Calculated properties

short-circuited SrRuO<sub>3</sub>/BaTiO<sub>3</sub>/SrRuO<sub>3</sub> (001) capacitor with a tetragonal P4mm film and RuO<sub>2</sub>-terminated electrodes, 17 cation planes thick, ending in BaO, cubic perovskite SrRuO3 strained to fit the film, abrupt single-domain model, with Ca in place of all the outermost cations at its top interface, polarized away from the top interface, planes counted from the interface that the polarization points away from by r²SCAN+rVV10 (remark: not checked against measurements) -> density of states at the Fermi level in cation plane 1 0.030 per eV per cation, density of states at the Fermi level in cation plane 2 0.050 per eV per cation, density of states at the Fermi level in cation plane 3 0.0016 per eV per cation, density of states at the Fermi level in cation plane 4 0.0021 per eV per cation, density of states at the Fermi level in cation plane 5 3.9e-05 per eV per cation, density of states at the Fermi level in cation plane 6 0.00012 per eV per cation
zero-bias junction of w-Al<sub>0.67</sub>Sc<sub>0.33</sub>N(0001) with Ru-terminated RuAl(001) on both sides, 8 cation planes thick, ordered alloy with zigzag chains of the rarer cation, CsCl-type RuAl strained to fit the film, abrupt single-domain model, planes counted from the interface that the polarization points away from by r²SCAN+rVV10 (remark: not checked against measurements; the electrode is strained by up to 5.5%) -> density of states at the Fermi level in cation plane 1 0.043 per eV per cation, density of states at the Fermi level in cation plane 2 0.0049 per eV per cation, density of states at the Fermi level in cation plane 3 0.00051 per eV per cation, density of states at the Fermi level in cation plane 4 0.00010 per eV per cation, density of states at the Fermi level in cation plane 5 0.00017 per eV per cation, density of states at the Fermi level in cation plane 6 0.00088 per eV per cation
short-circuited TaC(111)/HfO<sub>2</sub>(001)/TaC(111) capacitor with a polar Pca2_1 film and C-terminated electrodes, 8 cation planes thick, rock-salt TaC strained to fit the film, single domain, polarization counted from cubic fluorite, planes counted from the interface that the polarization points away from by r²SCAN+rVV10 (remark: not checked against measurements; an electrode reconstructed; an interface reacted) -> density of states at the Fermi level in cation plane 1 0.045 per eV per cation, density of states at the Fermi level in cation plane 2 0.0026 per eV per cation, density of states at the Fermi level in cation plane 3 0.00012 per eV per cation, density of states at the Fermi level in cation plane 4 9.9e-06 per eV per cation, density of states at the Fermi level in cation plane 5 1.6e-05 per eV per cation, density of states at the Fermi level in cation plane 6 0.00020 per eV per cation
a shorted capacitor of wurtzite Al0.75Y0.25N (0001) between N-ended NbN(111) electrodes, 8 cation planes thick, ordered alloy with zigzag chains of the rarer cation, rock-salt NbN strained to fit the film, abrupt single-domain model, planes counted from the interface that the polarization points away from by r²SCAN+rVV10 (remark: not checked against measurements; the electrode is strained by up to 7.4%; an electrode reconstructed) -> density of states at the Fermi level in cation plane 1 0.0037 per eV per cation, density of states at the Fermi level in cation plane 2 0.00011 per eV per cation, density of states at the Fermi level in cation plane 3 3.1e-05 per eV per cation, density of states at the Fermi level in cation plane 4 2.6e-06 per eV per cation, density of states at the Fermi level in cation plane 5 7.6e-06 per eV per cation, density of states at the Fermi level in cation plane 6 4.3e-05 per eV per cation
MoN(0001)/w-AlN(0001)/MoN(0001) junction in short circuit with Mo termination of both electrodes, 8 cation layers thick, NiAs-type MoN strained to match the film, single domain with abrupt interfaces, layers numbered along the polarization direction by r²SCAN+rVV10 (remark: not checked against measurements) -> density of states at the Fermi level in cation plane 1 0.016 per eV per cation, density of states at the Fermi level in cation plane 2 0.0013 per eV per cation, density of states at the Fermi level in cation plane 3 0.00015 per eV per cation, density of states at the Fermi level in cation plane 4 2.1e-05 per eV per cation, density of states at the Fermi level in cation plane 5 9e-05 per eV per cation, density of states at the Fermi level in cation plane 6 0.00055 per eV per cation
(0001)-oriented wurtzite Al<sub>0.67</sub>Sc<sub>0.33</sub>N between shorted (111)-oriented aluminum electrodes, 16 cation layers thick, ordered alloy with zigzag minority-cation chains, fcc Al strained to match the film, abrupt interfaces, single domain, layers numbered from the interface the polarization points away from by r²SCAN+rVV10 (remark: not checked against measurements; an electrode reconstructed) -> density of states at the Fermi level in cation plane 1 0.029 per eV per cation, density of states at the Fermi level in cation plane 2 0.0038 per eV per cation, density of states at the Fermi level in cation plane 3 0.00052 per eV per cation, density of states at the Fermi level in cation plane 4 9.7e-05 per eV per cation, density of states at the Fermi level in cation plane 5 1.4e-05 per eV per cation, density of states at the Fermi level in cation plane 6 2.4e-06 per eV per cation
zero-bias junction of w-Al<sub>0.67</sub>Sc<sub>0.33</sub>N(0001) with Ti-terminated TiN(111) on both sides, 8 cation planes thick, ordered alloy with zigzag chains of the rarer cation, rock-salt TiN strained to fit the film, abrupt single-domain model, with 1 N added for each outermost cation at its top interface, polarized toward the top interface, planes counted from the interface that the polarization points away from by r²SCAN+rVV10 (remark: not checked against measurements; the electrode is strained by up to 5.6%) -> density of states at the Fermi level in cation plane 1 0.077 per eV per cation, density of states at the Fermi level in cation plane 2 0.0087 per eV per cation, density of states at the Fermi level in cation plane 3 0.0010 per eV per cation, density of states at the Fermi level in cation plane 4 0.00011 per eV per cation, density of states at the Fermi level in cation plane 5 0.00012 per eV per cation, density of states at the Fermi level in cation plane 6 0.00018 per eV per cation
shorted MFM capacitor with a Pca21 ZrO<sub>2</sub>(001) ferroelectric layer and LaNiO<sub>3</sub>(001) electrodes (NiO<sub>2</sub> termination), 8 cation planes thick, cubic perovskite LaNiO3 strained to fit the film, abrupt single-domain model, polarization counted from cubic fluorite, planes counted from the interface that the polarization points away from by r²SCAN+rVV10 (remark: not checked against measurements; the electrode is strained by up to 5.7%; an electrode reconstructed) -> density of states at the Fermi level in cation plane 1 0.016 per eV per cation, density of states at the Fermi level in cation plane 2 0.0069 per eV per cation, density of states at the Fermi level in cation plane 3 0.0042 per eV per cation, density of states at the Fermi level in cation plane 4 0.0012 per eV per cation, density of states at the Fermi level in cation plane 5 0.00074 per eV per cation, density of states at the Fermi level in cation plane 6 0.00054 per eV per cation
ferroelectric o-phase (Pca21) Hf<sub>0.5</sub>Zr<sub>0.5</sub>O<sub>2</sub> (001) layer between two grounded W (110) contacts, 8 cation planes thick, ordered alloy, bcc W strained to fit the film, abrupt single-domain model, polarization counted from cubic fluorite, with 1/6 O removed for each outermost cation at its top interface, polarized away from the top interface, planes counted from the interface that the polarization points away from by r²SCAN+rVV10 (remark: not checked against measurements) -> density of states at the Fermi level in cation plane 1 0.12 per eV per cation, density of states at the Fermi level in cation plane 2 0.0064 per eV per cation, density of states at the Fermi level in cation plane 3 0.00031 per eV per cation, density of states at the Fermi level in cation plane 4 2.6e-05 per eV per cation, density of states at the Fermi level in cation plane 5 5e-05 per eV per cation, density of states at the Fermi level in cation plane 6 0.00060 per eV per cation
slab of hexagonal wurtzite AlN(0001) in contact on both sides with the (0001) surface of short-circuited cobalt electrodes, 8 cation planes thick, hcp Co strained to fit the film, abrupt single-domain model, planes counted from the interface that the polarization points away from by r²SCAN+rVV10 (remark: not checked against measurements; an electrode reconstructed) -> density of states at the Fermi level in cation plane 1 0.0074 per eV per cation, density of states at the Fermi level in cation plane 2 0.00073 per eV per cation, density of states at the Fermi level in cation plane 3 7.3e-05 per eV per cation, density of states at the Fermi level in cation plane 4 1.2e-05 per eV per cation, density of states at the Fermi level in cation plane 5 5.2e-05 per eV per cation, density of states at the Fermi level in cation plane 6 0.00041 per eV per cation
short-circuited MoSi<sub>2</sub>(001)/Hf<sub>0.5</sub>Zr<sub>0.5</sub>O<sub>2</sub>(001)/MoSi<sub>2</sub>(001) capacitor with a ferroelectric Pca2_1 film and Si-terminated electrodes, 8 cation planes thick, ordered alloy, tetragonal MoSi2 strained to fit the film, abrupt single-domain model, polarization counted from cubic fluorite, polarized from bottom to top, with one O moved from the film's outermost layer into the electrode at the top interface, one per 53 Å², neutral cell, planes counted from the interface that the polarization points away from by r²SCAN+rVV10 (remark: not checked against measurements) -> density of states at the Fermi level in cation plane 1 0.093 per eV per cation, density of states at the Fermi level in cation plane 2 0.0038 per eV per cation, density of states at the Fermi level in cation plane 3 0.00028 per eV per cation, density of states at the Fermi level in cation plane 4 2.7e-05 per eV per cation, density of states at the Fermi level in cation plane 5 1.9e-05 per eV per cation, density of states at the Fermi level in cation plane 6 0.00023 per eV per cation
TaN(001)/Pca2_1-HfO<sub>2</sub>(001)/TaN(001) capacitor under short-circuit boundary conditions, single-domain film with 8 cation layers, abrupt contacts to rock-salt TaN strained to the film's lattice, zero of polarization at cubic fluorite, first layer at the contact that the polarization points away from by r²SCAN+rVV10 (remark: not checked against measurements; the electrode is strained by up to 6.4%; an electrode reconstructed) -> density of states at the Fermi level in cation plane 1 0.023 per eV per cation, density of states at the Fermi level in cation plane 2 0.00071 per eV per cation, density of states at the Fermi level in cation plane 3 7.5e-05 per eV per cation, density of states at the Fermi level in cation plane 4 1e-05 per eV per cation, density of states at the Fermi level in cation plane 5 4.4e-05 per eV per cation, density of states at the Fermi level in cation plane 6 0.00087 per eV per cation
Mo(001)/Pca2_1-Hf<sub>0.5</sub>Zr<sub>0.5</sub>O<sub>2</sub>(001)/Mo(001) junction in short circuit, 8 cation planes thick, ordered alloy, bcc Mo strained to fit the film, abrupt single-domain model, polarization counted from cubic fluorite, planes counted from the interface that the polarization points away from by r²SCAN+rVV10 (remark: not checked against measurements; the electrode is strained by up to 5.6%) -> density of states at the Fermi level in cation plane 1 0.11 per eV per cation, density of states at the Fermi level in cation plane 2 0.0060 per eV per cation, density of states at the Fermi level in cation plane 3 0.00039 per eV per cation, density of states at the Fermi level in cation plane 4 3.4e-05 per eV per cation, density of states at the Fermi level in cation plane 5 6e-05 per eV per cation, density of states at the Fermi level in cation plane 6 0.00074 per eV per cation
ferroelectric o-phase (Pca21) Hf<sub>0.5</sub>Zr<sub>0.5</sub>O<sub>2</sub> (111) layer between two grounded Ru (0001) contacts, 6 cation planes thick, ordered alloy, hcp Ru strained to fit the film, abrupt single-domain model, polarization counted from cubic fluorite, with Ta in place of all the outermost cations and 1/2 O added for each outermost cation at its top interface, polarized toward the top interface, planes counted from the interface that the polarization points away from by r²SCAN+rVV10 (remark: not checked against measurements; the film became distorted at an interface) -> density of states at the Fermi level in cation plane 1 0.081 per eV per cation, density of states at the Fermi level in cation plane 2 0.0048 per eV per cation, density of states at the Fermi level in cation plane 3 0.00028 per eV per cation, density of states at the Fermi level in cation plane 4 0.00026 per eV per cation, density of states at the Fermi level in cation plane 5 0.0047 per eV per cation, density of states at the Fermi level in cation plane 6 0.14 per eV per cation
short-circuited SrNbO<sub>3</sub>/KNbO<sub>3</sub>/SrNbO<sub>3</sub> (001) capacitor with a tetragonal P4mm film and SrO-terminated electrodes, 17 cation planes thick, ending in NbO2, cubic perovskite SrNbO3 strained to fit the film, abrupt single-domain model, planes counted from the interface that the polarization points away from by r²SCAN+rVV10 (remark: not checked against measurements) -> density of states at the Fermi level in cation plane 1 0.24 per eV per cation, density of states at the Fermi level in cation plane 2 0.0060 per eV per cation, density of states at the Fermi level in cation plane 3 0.53 per eV per cation, density of states at the Fermi level in cation plane 4 0.0061 per eV per cation, density of states at the Fermi level in cation plane 5 0.40 per eV per cation, density of states at the Fermi level in cation plane 6 0.0057 per eV per cation
short-circuited WSi<sub>2</sub>(001)/Hf<sub>0.5</sub>Zr<sub>0.5</sub>O<sub>2</sub>(001)/WSi<sub>2</sub>(001) capacitor with a ferroelectric Pca2_1 film and Si-terminated electrodes, 8 cation planes thick, ordered alloy, tetragonal WSi2 strained to fit the film, abrupt single-domain model, polarization counted from cubic fluorite, polarized from bottom to top, with one O moved from the film's outermost layer into the electrode at the bottom interface, one per 53 Å², neutral cell, planes counted from the interface that the polarization points away from by r²SCAN+rVV10 (remark: not checked against measurements) -> density of states at the Fermi level in cation plane 1 0.045 per eV per cation, density of states at the Fermi level in cation plane 2 0.0013 per eV per cation, density of states at the Fermi level in cation plane 3 0.00010 per eV per cation, density of states at the Fermi level in cation plane 4 1.1e-05 per eV per cation, density of states at the Fermi level in cation plane 5 2.5e-05 per eV per cation, density of states at the Fermi level in cation plane 6 0.00032 per eV per cation